{"formula": "BiSb3Te6", "sg": "Pm", "case": "2D sheet, 1-layer", "xc": "PBE+D3(BJ)", "ionization potential [eV]": 5.0}
{"formula": "HfZrO4", "sg": "Pc", "case": "(010) surface, 10.6 Å film", "xc": "PBE", "ionization potential [eV]": 7.1}
{"formula": "SnGeSTe", "sg": "R3m", "case": "(11-20) slab, film thickness 4.1 Å", "xc": "PBEsol", "ionization potential [eV]": 4.8}
{"formula": "SnSiGe2", "sg": "R3m", "case": "(11-20) surface, 8.2 Å film, hydrogen-capped", "xc": "PBE+D3", "ionization potential [eV]": 4.5}
{"formula": "monoclinic gallium oxide", "case": "(100) slab, film thickness 17.9 Å", "xc": "PBE0@PBE", "ionization potential [eV]": 8.8}
{"formula": "Sr2HfTiO6", "sg": "I4/m", "case": "(100) slab, film thickness 11.2 Å", "xc": "PBE", "ionization potential [eV]": 6.2}
{"formula": "ordered MoSe0.5S1.5", "sg": "Cm", "case": "2D sheet, thickness of 2 layers", "xc": "PBE", "remark": "doubtful", "ionization potential [eV]": 5.3}
{"formula": "ordered In0.2Ga0.8As", "sg": "Imm2", "case": "(100) slab, film thickness 6.2 Å", "xc": "HSEsol", "ionization potential [eV]": 5.5}
{"formula": "InGa2Al3As6", "sg": "Cm", "case": "(010) slab, film thickness 12.2 Å", "xc": "WC", "ionization potential [eV]": 5.1}
{"formula": "O2-lithium cobalt oxide", "sg": "P63mc", "case": "(11-20) slab, film thickness 4.2 Å", "xc": "PBE+U", "ionization potential [eV]": 4.6}
{"formula": "zinc-blende Si0.5Ge0.5", "case": "(110) slab, H-passivated thin film, t = 7.9 Å", "xc": "HSE06@PBE", "ionization potential [eV]": 5.0}
{"formula": "tungsten difluoride dioxide", "sg": "Pmc21", "case": "2D sheet, thickness of 2 layers", "xc": "PBE", "ionization potential [eV]": 8.8}